Calculated properties

| Formula | Space group | System | Functional | Remark | Result |
|---|---|---|---|---|---|
| trigonal W<sub>2</sub>MoTe<sub>6</sub> (tungsten molybdenum telluride) | P3m1 | - | r2SCAN and r2SCAN+rVV10 | signs depend on the cell's orientation | Pockels tensor component r<sub>33</sub> -0.36 pm/V; Pockels tensor component r<sub>22</sub> -0.07 pm/V; Pockels tensor component r<sub>51</sub> 0.04 pm/V; Pockels tensor component r<sub>13</sub> 0.02 pm/V |
| triclinic CuO<sub>7</sub>Rb<sub>4</sub>Si<sub>2</sub> | P-1 | - | DFT (r2SCAN) | - | ΔE<sub>f</sub> -2.25 eV atom⁻¹ |
| CoMnO4 | Pmc21 | at 600 K | r2SCAN+U+rVV10 | - | grain-interior phonon thermal conductivity parallel to a at 100 nm grain size 50 W m⁻¹ K⁻¹; grain-interior phonon thermal conductivity parallel to b at 100 nm grain size 45 W m⁻¹ K⁻¹; c-axis lattice thermal conductivity of a single 100 nm grain 1.4 W m⁻¹ K⁻¹ |
| orthorhombic CaRh<sub>2</sub>O<sub>4</sub> (calcium rhodium oxide) | Pnma | holes | r2SCAN+SOC | The undoped crystal's own electrons and holes change the coefficient by 10 μV/K or more up to 10¹⁹ per cm³ at 900 K, and the second set's often at heavier doping and lower temperature too. Those values, of which some even have their sign reversed, hang on the gap, and on giving electrons and holes the same relaxation time. r2SCAN usually makes a gap too narrow. HSE06 gives these bands a gap of 2.76 eV; The holes are so heavy that they may hop rather than move in bands, which the calculation assumes | Seebeck coefficient at 600 K and a carrier concentration of 1e+18 cm⁻³ 833 μV/K; Seebeck coefficient at 600 K and a carrier concentration of 1e+19 cm⁻³ 635 μV/K; Seebeck coefficient at 600 K and a carrier concentration of 1e+20 cm⁻³ 437 μV/K; Seebeck coefficient at 600 K and a carrier concentration of 1e+21 cm⁻³ 240 μV/K |
| triclinic Br<sub>3</sub>Gd<sub>2</sub>N | P-1 | - | r2SCAN+rVV10 | - | average self-force constant of Gd 178 N/m; average self-force constant of N 204 N/m; average self-force constant of Br 61 N/m |
| monoclinic B<sub>2</sub>Ba<sub>2</sub>CaS<sub>6</sub> | C2/m | at a temperature of 300 K | DFT (r2SCAN) | - | a-axis lattice thermal conductivity 1.5 W m⁻¹ K⁻¹; lattice thermal conductivity κ<sub>l</sub> in the b direction 1.3 W m⁻¹ K⁻¹; κ<sub>L</sub> along c 1.1 W m⁻¹ K⁻¹ |
| olivine MgNiO<sub>4</sub>Si | - | at a temperature of 600 K | r2SCAN+U | - | cubic anharmonicity of the forces at classical thermal amplitudes as a percentage of the harmonic term 19; four-phonon scattering as a percentage of all scattering of heat-carrying phonons 8; percentage of lattice thermal conductivity from wave-like tunnelling 12 |
| tetragonal F<sub>7</sub>Rb<sub>3</sub>Si | P4/mbm | holes | HSE06+SOC | The holes are so heavy that they may hop rather than move in bands, which the calculation assumes | Seebeck coefficient at 600 K and a carrier concentration of 1e+18 cm⁻³ 872 μV/K; Seebeck coefficient at 600 K and a carrier concentration of 1e+19 cm⁻³ 673 μV/K; Seebeck coefficient at 600 K and a carrier concentration of 1e+20 cm⁻³ 475 μV/K; Seebeck coefficient at 600 K and a carrier concentration of 1e+21 cm⁻³ 275 μV/K |
| MnAl2SeS3 | P1 | - | DFT (r2SCAN) | - | c<sub>V</sub>(298 K) 0.534 kJ/(kg K) |
| wurtzite beryllium oxide | P6<sub>3</sub>mc | electrons | PBEsol on HSE06 bands | - | carrier drift mobility in the a direction at 300 K 460 cm2/V·s; drift mobility μ<sub>c</sub> along c at T = 300 K 450 cm2/V·s |
| ULi2K2Se4 | C2/m, No. 12 | temperature: 300 K | r2SCAN+rVV10 | - | a-axis lattice thermal conductivity 1.9 W m⁻¹ K⁻¹; lattice thermal conductivity κ<sub>l</sub> in the b direction 3.3 W m⁻¹ K⁻¹; κ<sub>L</sub> along c 1.1 W m⁻¹ K⁻¹ |
| Zr3Fe | C2/m | - | DFT (r2SCAN) | - | Zr root mean square displacement (1D RMSD) at 298 K 0.086 Å; Fe root mean square displacement (1D RMSD) at 298 K 0.094 Å |
| CsLi2(NH2)3 | Cmcm | - | r2SCAN+rVV10 and r2SCAN | - | orientationally averaged clamped-ion permittivity 2.78 |
| Ba2FeSbS5 | Pnma | at 600 K | r2SCAN+rVV10 | - | phonon frequency at which cumulative κ<sub>lat</sub> reaches 50% of the total 32 cm⁻¹; phonon frequency at which cumulative κ<sub>lat</sub> reaches 90% of the total 64 cm⁻¹ |
| hexagonal intermetallic ErAgSn | P6<sub>3</sub>mc | electrons | r2SCAN+SOC | The undoped crystal's own electrons and holes change the coefficient by 10 μV/K or more up to 10²¹ per cm³ at 300 K, up to 10²¹ at 600 K and up to 10²¹ at 900 K, and the second set's often at heavier doping and lower temperature too. Those values hang on the overlap, and on giving electrons and holes the same relaxation time. r2SCAN can close a real gap. In the DFT code and without spin-orbit coupling, HSE06 gives these bands no gap | Seebeck coefficient at 300 K and a carrier concentration of 1e+18 cm⁻³ -14 μV/K; Seebeck coefficient at 300 K and a carrier concentration of 1e+19 cm⁻³ -14 μV/K; Seebeck coefficient at 300 K and a carrier concentration of 1e+20 cm⁻³ -13 μV/K; Seebeck coefficient at 300 K and a carrier concentration of 1e+21 cm⁻³ -13 μV/K |
| tetragonal S12A7 | I-4 | - | DFT (r2SCAN) | - | atomic volume 15.8 Å³/atom |